Computed values

At the r2SCAN level, Y₅Pt₂Bi (I4/mcm, tetragonal) shows a compression modulus of 68 GPa.
According to r2SCAN, ScCo₃ (Pm-3m, cubic) has a modulus of rigidity (G) of 34 GPa and a tensile modulus of 95 GPa.
At the r2SCAN level, UAlGe₂ (P4/mmm, tetragonal) shows a net magnetic moment μ of 0.00 μ_B/atom.
According to r2SCAN, HfAl(110) surface (Pnma, orthorhombic) (remark: perhaps lowered by a distortion) has a specific surface energy of 1.95 J m-2.
According to r2SCAN, ZrCo₅Si₃(10-10) surface (P6₃/m, hexagonal) has a r²SCAN adsorption energy of H₂O of -0.99 eV, a r²SCAN adsorption energy of NH₃ of -1.35 eV and a r²SCAN relative adsorption energy ΔΔE_ads(H₂O − NH₃) of 0.362 eV.
At the r2SCAN+rVV10 level, LiAcS₂ (P2₁/c, monoclinic) shows a compression modulus of 55 GPa.
According to r2SCAN, the (111) surface of L12 Fe3Pt (Pm-3m) has a specific surface energy of 2.09 J m-2.
At the r2SCAN level, Zr2TcAl3 (P63/mmc) shows a modulus of rigidity (G) of 89 GPa and a tensile modulus of 221 GPa.